Calculated properties

Q: What does r2SCAN+rVV10 give for the reaction OH* + pyrrole → NC4H4* + H2O on model SiOCH: methylated a-SiO$_{2}$, 2.8 Si-CH$_{3}$ nm⁻², 1.4 OH nm⁻² (1.45 nm² cell) (remark: this method missed its lab check on barriers; one patch of a glass that a learned potential made; the slab may have a lower form)?
A: The activation energy from the adsorbed state is 2.01 eV and the ΔE$_{TS}$ (vs. separated reactants) is 1.31 eV.